Within DFT-r2SCAN, tetragonal Ni4Cu2Be3Si3 (nickel copper beryllium silicide) (I4/mmm, No. 139) is found to have a volume of 10.1 Å3/atom.